Calculated properties

Crystal & Symmetry & Theory & Remark & Magnetic moment [μB per atom] \\
\hline
trigonal Ca$_2$MgO$_3$ & #164 & DFT (r2SCAN) & - & 0.0 \\
orthorhombic CaAgAsO$_4$ & #63 & DFT (r2SCAN) & - & 0.0 \\
Cu2OF2 & Fddd & r2SCAN+U & - & 0.0 \\
monoclinic Te$_2$O$_5$ & #4 & r2SCAN0 & - & 0.0 \\
Ti6AuSb & Pm-3 & DFT (r2SCAN) & the magnetic order is undecided & 0.0 \\
Tl2Sr2O5 & Cmc21 & DFT (r2SCAN) & - & 0.0 \\
cubic Eu$_2$OsH$_6$ & #225 & DFT (r2SCAN) & - & 1.6 \\
orthorhombic PdSeS & #19 & vdW-DF3-opt2 & - & 0.0 \\
tetragonal Sc$_4$NiAu$_3$ & #123 & DFT (r2SCAN) & - & 0.0 \\
orthorhombic BeB$_2$C$_2$ & #59 & r2SCAN+rVV10 & - & 0.0 \\
Gd6NiTe2 & P-62m & DFT (r2SCAN) & - & 5.3 \\
orthorhombic Cs$_2$VSe$_3$ & #63 & DFT (r2SCAN) & the magnetic order is undecided & 0.2 \\
orthorhombic SnTe & #63 & r2SCAN+rVV10 & - & 0.0 \\
rock-salt AlSb & #225 & r2SCAN+rVV10 & - & 0.0 \\
monoclinic CrVS$_3$ & #11 & DFT (r2SCAN) & - & 0.0 \\
monoclinic Gd$_3$SbO$_3$ & #12 & DFT (r2SCAN) & - & 0.0 \\
NiAs-type PtBi & - & DFT (r2SCAN) & - & 0.0 \\
Ca3Ni2O7 & Cmc21 & DFT (r2SCAN) & - & 0.0 \\
Li4Sn3V5O16 & P1 & r2SCAN+U+rVV10 & the magnetic order is undecided & 0.3 \\
orthorhombic Tb$_4$ZnSi$_3$ & #25 & DFT (r2SCAN) & 4f moments left out; the magnetic order is undecided & 0.1 \\
rutile TiO2 & P42/mnm & r2SCAN+U & - & 0.0 \\
CdIn4Sb4S & Cm & r2SCAN+rVV10 & - & 0.0 \\
BaAlSi5O2N7 & P1 & DFT (r2SCAN) & - & 0.0 \\
rhombohedral ZrNb$_2$C$_2$ & #166 & DFT-PBEsol & - & 0.0 \\